Simulation summary

HISS run on near-interface V_O–H complex for SiO2 on strain-relaxed Si0.5Ge0.5(001), z = 0.0 Å into amorphous SiO2, with z = 0 at interface 1 (remark: one site in one model; not checked against measurements) finished: passivation reaction energy (negative if exothermic) exchanging atoms with H2 molecules (Fermi level at mid-gap of Si0.5Ge0.5) = 1.10 eV
DFT (r2SCAN) run on P on Si's site with added H near the interface of HfO2/SiO2 on Si0.75Ge0.25(001) strained to Si, 7.3 Å into the Si0.75Ge0.25 from interface 1, the upper (001) face of Si0.75Ge0.25 against SiO2 (remark: one site in one model; the passivant doesn't stay bonded at the defect; its depth differs with its charge; not checked against measurements) finished: passivation reaction energy (negative if exothermic) exchanging atoms with H2 molecules (Fermi level at mid-gap of Si0.75Ge0.25) = 1.08 eV